Computed values

DFT (PBEsol) run on In2TeS4 (I4/m, no. 87), V_Te^{0}, supercell size: 28 atoms (remark: doubtful: the moment doesn't fit the electron count, so bands are partly filled on this k-mesh) finished: net spin magnetisation per cell = 1.815 μ_B, highest spin moment of any atom = 0.187 μ_B
AM05 run on SrCa2YSe4 (P2/m, no. 10), Ca_Se^{0} (next to 3 Ca, 2 Sr and 1 Y), 32-atom supercell, elemental reference states (remark: doubtful: it includes the strain energy of another functional's geometry) finished: formation energy E_f = 7.00 eV
r2SCAN meta-GGA run on Ta3C2 (R-3m, no. 166), (11-20) facet, 6.2 Å thick finished: work function = 3.67 eV
DFT-LDA run on Pd2Au5Ag (Pbam), neutral Pd vacancy, 32-atom cell, from the pure elements (remark: doubtful: it includes the strain energy of another functional's geometry) finished: formation energy E_f = 1.60 eV
HSE06+BSE run on HfSnPtSe6 (R3, no. 146), 2D form, 1-layer finished: electron–hole binding energy of the lowest direct excitonic state = 0.624 eV, E_X (lowest bright state) = 1.322 eV
SCAN+rVV10 run on Ga2V2O7 (C2/m, no. 12), (110) facet, 14.6 Å thick finished: highest spin moment of any atom = 1.529 μ_B
DFT-LDA run on SnGe2Se2Te (Cmc2_1, no. 36), (100) facet, 8.7 Å thick finished: electron affinity χ = 4.01 eV
HSE06 hybrid DFT run on Pd2ZnIn2 (P4/mbm), (100) surface, 3.4 Å film finished: work function = 4.14 eV